- uncovered TiN(100) vs. amorphous Si3N4 functionalized with NH2 at 4.3/nm² and NH at 4.3/nm², initial uptake of RuO4 after the inhibitor butanethiol (100 Pa; a layer with a one-molecule gap in each cell wherever it stays), precursor partial pressure 10 Pa: transition-state theory on rev-vdW-DF2//r2SCAN+rVV10 (no better than guessing on published processes) (remark: this method missed its lab check on sticking probabilities; first steps on ideal surfaces, not a film's selectivity; one patch of a glass that a learned potential made; the limits are for a further step that takes 1 s or no time; the slab has a lower form; this approach missed its lab check on selectivity; uptake on TiN(100) is rough) lower limit of log10 of the uptake rate on TiN(100) over that on Si3N4 at 350 °C 4.3, upper estimate of the log10 relative uptake rate, TiN (100) versus Si3N4, at 350 °C 6.7